BeZn4Se5 [I-4] was studied in MACE-MPA-0 (machine-learned potential), where its Voigt–Reuss–Hill shear modulus equals 29.56 GPa, its VRH-averaged elastic modulus E equals 76.45 GPa, its elastic tensor component C11 equals 94.65 GPa, its elastic tensor component C12 equals 41.30 GPa, its elastic tensor component C13 equals 49.25 GPa and its elastic tensor component C33 equals 85.75 GPa.
YLuNi2Sb2 [P-4m2] (1 + 1 superlattice) was studied in DFT (PBEsol), where its Voigt–Reuss–Hill shear modulus equals 65.16 GPa, its VRH-averaged elastic modulus E equals 161.8 GPa, its ν_VRH equals 0.242, its longitudinal wave velocity of the polycrystalline aggregate equals 4.716 km s⁻¹, its polycrystalline shear wave velocity equals 2.752 km s⁻¹ and its Debye temperature from elastic wave velocities equals 334.3 K.
Within EAM (force field), intermetallic Pt7Ni [Fm-3m, No. 225] is found to have a Voigt–Reuss–Hill shear modulus of 73.69 GPa, a VRH-averaged elastic modulus E of 203.3 GPa, an elastic tensor component C11 of 349.8 GPa, an elastic tensor component C12 of 247.6 GPa, an elastic tensor component C44 of 94.14 GPa and a ν_VRH of 0.380.
Al3NP2 [P3m1, No. 156] was studied in DFT (PBEsol), where its Voigt–Reuss–Hill shear modulus equals 47.13 GPa, its VRH-averaged elastic modulus E equals 122.6 GPa, its elastic tensor component C11 equals 161.2 GPa, its elastic tensor component C12 equals 68.50 GPa, its elastic tensor component C13 equals 59.50 GPa and its elastic tensor component C33 equals 232.1 GPa.
Within PET-MAD-S 1.6 (machine-learned potential), intermetallic VMo3 [Immm, No. 71] is found to have a Voigt–Reuss–Hill shear modulus of 92.25 GPa, a VRH-averaged elastic modulus E of 237.5 GPa, a ν_VRH of 0.287, a longitudinal wave velocity of the polycrystalline aggregate of 5.755 km s⁻¹, a polycrystalline shear wave velocity of 3.144 km s⁻¹ and a Debye temperature from elastic wave velocities of 422.6 K.
Within MACE-MPA-0 (machine-learned potential), CoAgInSe3 [Cm] (remark: not the ground state) is found to have a Voigt–Reuss–Hill shear modulus of 12.09 GPa, a VRH-averaged elastic modulus E of 33.08 GPa, a ν_VRH of 0.367, a longitudinal wave velocity of the polycrystalline aggregate of 3.215 km s⁻¹, a polycrystalline shear wave velocity of 1.472 km s⁻¹ and a Debye temperature from elastic wave velocities of 167.3 K.
PtAsTe [Pmn21, No. 31] was studied in MACE-MPA-0 (machine-learned potential), where its Voigt–Reuss–Hill shear modulus equals 40.36 GPa, its VRH-averaged elastic modulus E equals 106.4 GPa, its ν_VRH equals 0.319, its longitudinal wave velocity of the polycrystalline aggregate equals 3.937 km s⁻¹, its polycrystalline shear wave velocity equals 2.032 km s⁻¹ and its Debye temperature from elastic wave velocities equals 239.9 K.
Within PET-MAD-S 1.6 (machine-learned potential), intermetallic BaAg2AuZn [I4mm, No. 107] is found to have a Voigt–Reuss–Hill shear modulus of 14.57 GPa, a VRH-averaged elastic modulus E of 40.24 GPa, an elastic tensor component C11 of 77.30 GPa, an elastic tensor component C12 of 35.23 GPa, an elastic tensor component C13 of 52.58 GPa and an elastic tensor component C33 of 71.96 GPa.